Computed values

TASK predicts that Si_C near the SiO₂/4H-SiC heterointerface, model 3 with both polar faces (5.8 Å into 4H-SiC from interface 2 (C face, (000-1), 4H-SiC/SiO₂), site bonded to 4 Si) (remark: one site in one model; one charge is only metastable; the same calculation in HSE06 missed its lab check) has an Et − Ev (+2/+1), 4H-SiC of -0.40 eV.